First-principles data

PET-OMAD-S (machine-learned potential) predicts that LaIr<sub>2</sub>PdAl<sub>4</sub> in R-3m has a minimum optical phonon frequency ω<sub>min</sub> at the Γ point (imaginary modes negative) of 85.14 cm-1.
PBEsol predicts that SrPdIn in P-62m has a minimum optical phonon frequency ω<sub>min</sub> at the Γ point (imaginary modes negative) of 62.90 cm-1.